Calculated properties

compound  space group  system  theory  remark  surface energy per unit area [J/m²]
Ti2NiAs (001)  P21/m  d_slab = 13.1 Å  DFT (PBEsol)  -  2.03
CrFe2Pd8 (100)  C2/m  d_slab = 13.2 Å  hybrid DFT (HSE06)  not the ground state; doubtful: it includes the strain energy of another functional's geometry  1.62
NbPtSi  Pnma  (001) surface, 3.7 Å film  r²SCAN+rVV10  doubtful: it includes the strain energy of another functional's geometry  2.41
MnAu3 (0001)  P63/mmc  d_slab = 7.0 Å  hybrid DFT (HSE06)  not the ground state; doubtful: it includes the strain energy of another functional's geometry  0.81
Y3Pt  Pnma  (001) surface, 16.1 Å film  r²SCAN+rVV10  -  1.39
Ag3PSe4 (100)  Pmn21  d_slab = 7.8 Å  DFT (r2SCAN)  -  0.26
Sc2Fe3Cu  P63/mmc  (10-10) surface, 12.5 Å film  r²SCAN+rVV10  doubtful: it includes the strain energy of another functional's geometry  2.01
TaPt (001)  Pmma  d_slab = 9.9 Å  hybrid DFT (HSE06)  doubtful: it includes the strain energy of another functional's geometry  2.50
Tl2ReCl2Br4  C2/m  (110) surface, 23.0 Å film  hybrid DFT (HSE06)  not the ground state  0.03
Ta5Pt (110)  C2/m  d_slab = 9.5 Å  EAM (force field)  -  2.33
MnRuIrGe (110)  F-43m  d_slab = 6.3 Å  PET-OMat-S (machine-learned potential)  -  1.57
KTlCl2 (110)  Fm-3m  d_slab = 8.0 Å  PET-OMat-S (machine-learned potential)  -  0.14
Nb2WSi2 (100)  P4/mbm  d_slab = 9.8 Å  WC  doubtful: it includes the strain energy of another functional's geometry  2.69
In3GaAlSb5 (100)  Imm2  d_slab = 6.8 Å  r²SCAN+SOC  doubtful: it includes the strain energy of another functional's geometry  0.52
Ca5Pd4Au (110)  P4/mmm  d_slab = 9.9 Å  PET-OMAD-S (machine-learned potential)  -  0.69
CaInClBr2 (110)  Cmcm  d_slab = 12.2 Å  SOGGA  doubtful: it includes the strain energy of another functional's geometry  0.25